Computed values

SbTa₇ (space group F4₁32, #210); DFT (r2SCAN); shear modulus 80 GPa; Young's modulus 211 GPa
CGaNSi (space group P3m1, #156), no spin; DFT (r2SCAN); density 4.75 g/cm³; cohesive energy 5.44 eV/atom
Cs₂Hf₃O₈ (space group P2₁/m, #11); r2SCAN0; theoretical least direct gap 4.58 eV; density 6.50 g/cm³; energy above competing phases 61 meV/atom
AuCs₈Ga₃In₈ (space group R3̄c, #167); DFT (r2SCAN); magnetic moment 0.00 μB per atom
LuO₄Pa (space group R3̄m, #166), temperature: 300; DFT (r2SCAN); lattice thermal conductivity along c at 300 K by the Boltzmann equation in r2SCAN 6.89 W/(m K)
Co₃FeNb₂Sb₃ (space group Imm2, #44); DFT (r2SCAN); volume 17.1 Å³ per atom
B₆CoScV(016) (space group P2/m, #10), no spin; DFT (r2SCAN); work function 4.51 eV
AuIn₂La₆ (space group P6̄2m, #189); DFT (PBEsol); formation energy -0.42 eV per atom
TaS₂ (tantalum disulfide) (space group R3m, #160); DFT (r2SCAN); root-mean-square Fermi velocity 4.64 10⁵ m/s; plasma frequency along a 4.66 eV; plasma frequency along b 4.66 eV; plasma frequency along c 0.63 eV; mean plasma frequency within the layers in r2SCAN 4.66 eV
Be2PoTe (space group I-42d), temperature: 300, mass of: Po, mass: 127.6; Boltzmann equation in r2SCAN+rVV10, with Po's mass set to 127.6; mean lattice thermal conductivity at 300 K by the Boltzmann equation in r2SCAN, with one element's mass changed 71.42 W/(m K); lattice thermal conductivity in its best direction at 300 K by the Boltzmann equation in r2SCAN, with one element's mass changed 74.40 W/(m K); lattice thermal conductivity in its worst direction at 300 K by the Boltzmann equation in r2SCAN, with one element's mass changed 65.45 W/(m K); ratio of the best direction's lattice thermal conductivity to the worst's at 300 K by the Boltzmann equation in r2SCAN, with one element's mass changed 1.14; mean lattice thermal conductivity with one isotope of each element at 300 K by the Boltzmann equation in r2SCAN, with one element's mass changed 98.44 W/(m K); mean width of the phonons, as a share of their frequency, at 300 K by the Boltzmann equation in r2SCAN, with one element's mass changed 0.24 %
PtSSi (space group P2₁3, #198); G0W0@r2SCAN; complexity factor of the electrons by G0W0 10.3; electron mass by G0W0, in the lightest direction 1.42 mₑ; electron mass by G0W0, in the heaviest direction 1.42 mₑ; assured complexity factor of the electrons by G0W0 10.3; assured density-of-states mass of the electrons by G0W0 6.74 mₑ
Ag₂MgSiTe₄ (space group I4̄, #82); hybrid DFT (HSE06); theoretical band gap 1.78 eV
ordered Hf₀.₅Ti₀.₅Os (space group Fm3̄m, #225); DFT (r2SCAN); density 15.86 g/cm³; energy above competing phases 46 meV/atom; cohesive energy 7.56 eV/atom; states at Fermi level 0.13 per eV per atom
AsLaMgO (space group P4/nmm, #129); DFT (r2SCAN); magnetic moment 0.00 μB per atom
Cs8AuTl6In5 (space group P63/m); r2SCAN+rVV10; bulk modulus 13 GPa
rhombohedral copper scandium oxide; r2SCAN+U; density 4.58 g/cm³; energy above competing phases 3 meV/atom